{"compound": "Ca3Al4Sn2", "space_group": "P-62m, No. 189", "method": "r2SCAN+rVV10", "remark": "doubtful", "electronic density of states near the Fermi level (within about 0.2 eV) [states/eV per atom]": 0.291}
{"compound": "VSnS3Se", "space_group": "P3m1, No. 156", "system": "using the VPtS3Se cell parameters", "method": "r2SCAN+D3(BJ)", "total magnetic moment per atom [μB/atom]": 0.17}
{"compound": "Ce2TeH4", "space_group": "R-3m, No. 166", "method": "PBEsol", "remark": "without LO-TO splitting", "ω_max(Γ) [cm⁻¹]": 1093}
{"compound": "AgSb2F12", "space_group": "P-1, No. 2", "method": "HSE12s", "computed bandgap energy [eV]": 0.00}
{"compound": "arsenopyrite-type RhP2", "space_group": "P21/c", "method": "r2SCAN", "electronic density of states near the Fermi level (within about 0.4 eV) [states/eV per atom]": 0.352}
{"compound": "IrAl", "space_group": "P3m1, No. 156", "system": "using the NiAl cell parameters", "method": "r2SCAN", "ρλ figure of merit for c-axis transport [10⁻¹⁶ Ω m²]": 16.36}
{"compound": "TaNbAl", "space_group": "I4mm", "method": "PBEsol", "formation energy per atom [eV/atom]": -0.13}
{"compound": "Fr2MnI4Cl2", "space_group": "I4/mmm, No. 139", "method": "PBEsol+U", "total magnetic moment per atom [μB/atom]": 0.34}
{"compound": "Ca2MgTe3", "space_group": "P-3m1, No. 164", "method": "r2SCAN", "direction-averaged hole mass mh (harmonic mean) [m_0]": 0.373, "modulus of rigidity (Hill average) [GPa]": 26.35, "modulus of elasticity (Hill average) [GPa]": 65.70, "C11 [GPa]": 75.49, "C12 [GPa]": 25.98}
{"compound": "IrGe", "space_group": "P63/mmc", "method": "r2SCAN+SOC", "electronic density of states near the Fermi level (within about 0.4 eV) [states/eV per atom]": 0.397}
{"compound": "ordered W0.75Mo0.25Ta2", "space_group": "Immm, No. 71", "system": "at 16 gigapascals", "method": "r2SCAN+SOC", "volume [Å^3/atom]": 16.1}
{"compound": "Cu2ZrP2", "space_group": "P-3m1", "method": "r2SCAN", "formation energy per atom [eV/atom]": -0.78}
{"compound": "CdHg2ZnTe4", "space_group": "P3m1", "method": "evGW0@r2SCAN", "computed smallest valence-to-conduction band gap at the same k-point [eV]": 0.612}
{"compound": "In2AlNAs2", "space_group": "P3m1, No. 156", "method": "PET-MAD-S 1.6 (machine-learned potential)", "formation energy per atom [eV/atom]": -0.32}
{"compound": "YRu2SiP", "space_group": "I4mm, No. 107", "method": "r2SCAN", "mass per unit volume [g/cm3]": 7.272, "average nearest-neighbor distance [Å]": 2.495, "unit-cell edge length a [Å]": 4.095, "unit-cell edge length c [Å]": 9.537, "mean bond length between the Ru site and its 4 nearest neighbours [Å]": 2.350}
{"compound": "MgRhCuGa", "space_group": "Pmmm, No. 47", "method": "PBEsol", "volume [Å^3/atom]": 13.8}